Formula	Case	Functional	Remark	Pt 4f7/2 core-level binding energy relative to E_F (calibrated against one experimental peak) [eV]	Pt 4f7/2 binding energy shift relative to the substrate peak [eV]
clean Pt(111)	surface Pt atom (bonded to 9 Pt, and to Ga of the adsorbate; 0.1 Å above the adsorbate-free surface's top heavy atom; one of 3 alike) beside reacted GaMe3 (split into CH3Ga (on Pt) and 2 × CH3 (on Pt)), θ = 0.94 nm⁻²	PBEsol ΔSCF on r2SCAN+rVV10 geometries	its lab check passed, but had no case like this; other products may be lower	71.01	-0.05